* HfPbS3(010) in Pnma, 5.7 Å thin film: DFT-HSE06 CBM depth below vacuum 3.77 eV
* Li2MgO4Zr(100) in I-4m2, 8.4 Å thin film: DFT-HSE06 CBM depth below vacuum 1.07 eV